First-principles data

Calculations on Ti4Ta2Mo (P-1) with r2SCAN yield an ε″ (interband, 0.5 eV) of 123, an ε″ (interband, 0.75 eV) of 69, an ε″ (interband, 1 eV) of 49, an ε″ (interband, 1.25 eV) of 35, an ε″ (interband, 1.5 eV) of 28 and an ε″ (interband, 2 eV) of 20.

With r2SCAN, we obtain for SnAu10Ca (Pmmm) an ε″ (interband, 3 eV) of 9.4 and an ε″ (interband, 5 eV) of 5.0.

With r2SCAN+rVV10, we obtain for GaZnSb2 (I-42d) an ε″ (interband, 0.5 eV) of 15, an ε″ (interband, 0.75 eV) of 8.7, an ε″ (interband, 1 eV) of 12, an ε″ (interband, 1.25 eV) of 8.4, an ε″ (interband, 1.5 eV) of 5.1 and an ε″ (interband, 2 eV) of 1.9.

With r2SCAN, we obtain for Cu2ScLa (R-3m) an ε″ (interband, 3 eV) of 8.8 and an ε″ (interband, 5 eV) of 6.5.

With r2SCAN, we obtain for AlPdY (Pbcm) an ε″ (interband, 0.5 eV) of 82, an ε″ (interband, 0.75 eV) of 56, an ε″ (interband, 1 eV) of 41, an ε″ (interband, 1.25 eV) of 28, an ε″ (interband, 1.5 eV) of 22 and an ε″ (interband, 2 eV) of 13.

With r2SCAN, we obtain for Sc3AgC (Imma) an ε″ (interband, 0.5 eV) of 34, an ε″ (interband, 0.75 eV) of 23, an ε″ (interband, 1 eV) of 15, an ε″ (interband, 1.25 eV) of 12, an ε″ (interband, 1.5 eV) of 13 and an ε″ (interband, 2 eV) of 16.

Calculations on Al3AuIr2Hf3 (P-62m) with r2SCAN yield an ε″ (interband, 3 eV) of 16 and an ε″ (interband, 5 eV) of 10.

With r2SCAN, we obtain for AlMg14Ca (Amm2) an ε″ (interband, 0.5 eV) of 192, an ε″ (interband, 0.75 eV) of 118, an ε″ (interband, 1 eV) of 63, an ε″ (interband, 1.25 eV) of 37, an ε″ (interband, 1.5 eV) of 21 and an ε″ (interband, 2 eV) of 9.3.

With r2SCAN, we obtain for Ti4WC4N (R-3m) an ε″ (interband, 0.5 eV) of 74, an ε″ (interband, 0.75 eV) of 39, an ε″ (interband, 1 eV) of 23, an ε″ (interband, 1.25 eV) of 14, an ε″ (interband, 1.5 eV) of 9.9 and an ε″ (interband, 2 eV) of 8.4.

Calculations on Sn2In2La (Cmcm) with r2SCAN yield an ε″ (interband, 0.5 eV) of 137, an ε″ (interband, 0.75 eV) of 89, an ε″ (interband, 1 eV) of 61, an ε″ (interband, 1.25 eV) of 40, an ε″ (interband, 1.5 eV) of 31 and an ε″ (interband, 2 eV) of 22.

With r2SCAN, we obtain for MoUC2 (Pnma) an ε″ (interband, 3 eV) of 16 and an ε″ (interband, 5 eV) of 12.

Calculations on Ag7Y2 (Cmcm) with r2SCAN yield an ε″ (interband, 3 eV) of 7.3 and an ε″ (interband, 5 eV) of 5.9.

Calculations on Mg3CaSr2 (P4/mmm) with r2SCAN yield an ε″ (interband, 0.5 eV) of 36, an ε″ (interband, 0.75 eV) of 14, an ε″ (interband, 1 eV) of 12, an ε″ (interband, 1.25 eV) of 8.8, an ε″ (interband, 1.5 eV) of 8.5 and an ε″ (interband, 2 eV) of 11.

Calculations on InCu3Pd12 (P4/mmm) with r2SCAN yield an ε″ (interband, 0.5 eV) of 79, an ε″ (interband, 0.75 eV) of 44, an ε″ (interband, 1 eV) of 33, an ε″ (interband, 1.25 eV) of 27, an ε″ (interband, 1.5 eV) of 24 and an ε″ (interband, 2 eV) of 17.

Calculations on Ga2RuSc6 (P-62m) with r2SCAN yield an ε″ (interband, 3 eV) of 13 and an ε″ (interband, 5 eV) of 7.8.

Calculations on Sn2Au4Ag3 (P-1) with r2SCAN yield an ε″ (interband, 0.5 eV) of 72, an ε″ (interband, 0.75 eV) of 75, an ε″ (interband, 1 eV) of 64, an ε″ (interband, 1.25 eV) of 44, an ε″ (interband, 1.5 eV) of 29 and an ε″ (interband, 2 eV) of 17.

With r2SCAN, we obtain for NiMg3Y (P2_1/m) an ε″ (interband, 0.5 eV) of 103, an ε″ (interband, 0.75 eV) of 64, an ε″ (interband, 1 eV) of 49, an ε″ (interband, 1.25 eV) of 33, an ε″ (interband, 1.5 eV) of 26 and an ε″ (interband, 2 eV) of 19.

With r2SCAN, we obtain for Ag4ScLa5 (P4/mmm) an ε″ (interband, 0.5 eV) of 78, an ε″ (interband, 0.75 eV) of 55, an ε″ (interband, 1 eV) of 28, an ε″ (interband, 1.25 eV) of 29, an ε″ (interband, 1.5 eV) of 18 and an ε″ (interband, 2 eV) of 13.

Calculations on GaPtRh4 (Cmmm) with r2SCAN yield an ε″ (interband, 3 eV) of 15 and an ε″ (interband, 5 eV) of 6.1.

Calculations on Ba4Rh3NbO12 (R-3m) with r2SCAN yield an ε″ (interband, 3 eV) of 1.6 and an ε″ (interband, 5 eV) of 6.6.

Calculations on Sc2Ni (P-62m) with r2SCAN yield an ε″ (interband, 0.5 eV) of 32, an ε″ (interband, 0.75 eV) of 16, an ε″ (interband, 1 eV) of 19, an ε″ (interband, 1.25 eV) of 29, an ε″ (interband, 1.5 eV) of 22 and an ε″ (interband, 2 eV) of 16.

Calculations on Zn2CuTi3 (P4/mmm) with r2SCAN yield an ε″ (interband, 0.5 eV) of 56, an ε″ (interband, 0.75 eV) of 35, an ε″ (interband, 1 eV) of 22, an ε″ (interband, 1.25 eV) of 18, an ε″ (interband, 1.5 eV) of 19 and an ε″ (interband, 2 eV) of 16.

With r2SCAN, we obtain for Mg3Pd2Ga (Fd-3m) an ε″ (interband, 0.5 eV) of 95, an ε″ (interband, 0.75 eV) of 44, an ε″ (interband, 1 eV) of 26, an ε″ (interband, 1.25 eV) of 20, an ε″ (interband, 1.5 eV) of 18 and an ε″ (interband, 2 eV) of 23.

With r2SCAN, we obtain for V8N (P4_2/mnm) an ε″ (interband, 3 eV) of 24 and an ε″ (interband, 5 eV) of 8.7.